Simulation summary

- MgPSe3/SiH heterobilayer: HSE06 with r²SCAN's spin-orbit shift calculated bandgap of SiH 2.907 eV, calculated bandgap of MgPSe3 3.039 eV